Calculated properties

compound  symmetry  method  remark  mixing enthalpy with respect to I41md TiPtO<sub>4</sub> and I41md TiPtS<sub>4</sub> [meV per atom]
TiPtSO<sub>3</sub>  Cm, #8  HSEsol  doubtful: it includes the strain energy of another functional's geometry  157.9